amorphous In-Ga-Zn-O (In:Ga:Zn = 1:4:1), Ga atom (bonded to 4 O; 3.16 Å from the defect) at an O vacancy holding two H (charge +2; as one H on metal and a hydroxyl; the missing O was bonded to 1 In, 1 Ga and 2 Zn; nearest metals Zn at 1.9 Å, Zn at 2.0 Å, Ga at 2.2 Å, In at 2.4 Å and Ga at 3.5 Å) | LAK on r2SCAN geometries (remark: such values missed their lab check; a learned potential made the glass; the structure isn't a minimum in HSE06) | quadrupole coupling C_Q of ⁷¹Ga 12.6 MHz
amorphous Ga-Zn-O with Ga:Zn = 5:1, Ga atom (bonded to 4 O; 3.80 Å from the defect) at an O vacancy holding one H (charge +1; as H on metal; the missing O was bonded to 3 Ga; nearest metals Ga at 1.6 Å, Ga at 1.9 Å, Ga at 3.0 Å, Ga at 3.2 Å and Ga at 3.6 Å) | LAK on r2SCAN geometries (remark: such values missed their lab check; a learned potential made the glass; includes a lasting rearrangement of the glass) | quadrupole coupling C_Q of ⁷¹Ga -17.6 MHz
amorphous In-Ga-O with In:Ga = 1:2, Ga atom (bonded to 4 O; 3.39 Å from the defect) at an O vacancy (charge +2; the missing O was bonded to 2 In and 1 Ga; nearest metals Ga at 2.1 Å, In at 2.2 Å, In at 2.4 Å, Ga at 2.9 Å and Ga at 3.4 Å) | HSE06 on r2SCAN geometries (remark: such values missed their lab check; a learned potential made the glass) | quadrupole coupling C_Q of ⁷¹Ga 21.5 MHz
amorphous In-Ga-O with In:Ga = 1:5, Ga atom (neighbours O at 1.86, 1.86 and 1.87 Å; H at 1.53 Å; nearest metal Ga at 2.94 Å; 1.53 Å from the defect) at an O vacancy holding one H (charge -1; as H on metal; the missing O was bonded to 3 Ga; nearest metals Ga at 1.8 Å, Ga at 1.8 Å, Ga at 2.0 Å, Ga at 3.3 Å and Ga at 3.6 Å) | LAK on r2SCAN geometries (remark: such values missed their lab check; a learned potential made the glass; metals trap two of the electrons, and in HSE06 such forms are almost never as stable as charge +1; the sign means little, as η is near 1) | quadrupole coupling C_Q of ⁷¹Ga 30.9 MHz | field-gradient asymmetry η 0.98
amorphous Ga-Zn-O with Ga:Zn = 2:1, Ga atom (bonded to 4 O; 3.82 Å from the defect) at an O vacancy (charge +2; the missing O was bonded to 3 Ga; nearest metals Ga at 1.7 Å, Ga at 1.9 Å, Ga at 2.5 Å, Ga at 3.3 Å and Zn at 3.3 Å) | LAK on r2SCAN geometries (remark: such values missed their lab check; a learned potential made the glass; includes a lasting rearrangement of the glass) | quadrupole coupling C_Q of ⁷¹Ga 20.0 MHz
amorphous In-Ga-O with In:Ga = 2:1, Ga atom (bonded to 4 O; 3.63 Å from the defect) at an O vacancy (charge 0; the missing O was bonded to 2 In and 2 Ga; nearest metals In at 1.7 Å, Ga at 1.7 Å, In at 2.1 Å, Ga at 2.9 Å and Ga at 3.6 Å) | HSE06 on r2SCAN geometries (remark: such values missed their lab check; a learned potential made the glass; includes a lasting rearrangement of the glass) | quadrupole coupling C_Q of ⁷¹Ga 16.4 MHz
Ga2O3 (amorphous), Ga atom (bonded to 5 O; 2.94 Å from the defect) at an O vacancy with one H 2.9 Å away (charge -1; as H on metal; the missing O was bonded to 3 Ga; the metals nearest to the vacant site are Ga at 1.3 Å, Ga at 1.6 Å, Ga at 2.6 Å, Ga at 3.5 Å and Ga at 3.5 Å) | LAK on r2SCAN geometries (remark: such values missed their lab check; a learned potential made the glass; metals trap two of the electrons) | quadrupole coupling C_Q of ⁷¹Ga -12.7 MHz
amorphous In-Ga-O with In:Ga = 1:1, Ga atom (bonded to 4 O; 3.08 Å from the defect) at an O vacancy holding two H (charge +2; as one H on metal and a hydroxyl; the missing O was bonded to 3 Ga; nearest metals Ga at 1.9 Å, Ga at 2.0 Å, Ga at 2.4 Å, In at 3.3 Å and Ga at 3.3 Å) | HSE06 on r2SCAN geometries (remark: such values missed their lab check; a learned potential made the glass) | quadrupole coupling C_Q of ⁷¹Ga 14.5 MHz
amorphous In-Ga-Zn-O (In:Ga:Zn = 5:1:6), Ga atom (bonded to 5 O; 2.95 Å from the defect) at interstitial H (charge -1; as H on metal; nearest metals In at 1.8 Å, Ga at 2.2 Å, Zn at 2.6 Å, Zn at 2.7 Å and Ga at 2.9 Å) | HSE06 on r2SCAN geometries (remark: such values missed their lab check; a learned potential made the glass; usually not the lowest form at this charge) | quadrupole coupling C_Q of ⁷¹Ga 14.6 MHz
amorphous In-Ga-Zn-O (In:Ga:Zn = 2:3:1), Ga atom (bonded to 5 O; 3.95 Å from the defect) at an O vacancy (charge 0; the missing O was bonded to 1 In, 1 Ga and 1 Zn; nearest metals In at 1.8 Å, Ga at 2.0 Å, Zn at 2.2 Å, In at 3.3 Å and In at 3.5 Å) | LAK on r2SCAN geometries (remark: such values missed their lab check; a learned potential made the glass; includes a lasting rearrangement of the glass; the sign means little, as η is near 1) | quadrupole coupling C_Q of ⁷¹Ga -13.8 MHz
amorphous In-Ga-Zn oxide (In:Ga:Zn = 3:2:1), Ga atom (neighbours O at 1.80, 1.85, 1.87 and 1.93 Å; nearest metal In at 3.11 Å; 2.45 Å from the defect) at interstitial H (charge +1; as a hydroxyl; nearest metals Ga at 2.4 Å, Zn at 2.7 Å, In at 2.7 Å, Ga at 2.8 Å and In at 3.2 Å) | r2SCAN (remark: such values missed their lab check; a learned potential made the glass) | quadrupole coupling C_Q of ⁷¹Ga -21.6 MHz | field-gradient asymmetry η 0.76
amorphous In-Ga-Zn-O (In:Ga:Zn = 1:3:2), Ga atom (bonded to 5 O; 3.41 Å from the defect) at an O vacancy holding one H (charge +1; as H on metal; the missing O was bonded to 1 Ga and 3 Zn; nearest metals Zn at 1.9 Å, Zn at 1.9 Å, Ga at 2.4 Å, Zn at 3.0 Å and Ga at 3.4 Å) | HSE06 on r2SCAN geometries (remark: such values missed their lab check; a learned potential made the glass) | quadrupole coupling C_Q of ⁷¹Ga -9.1 MHz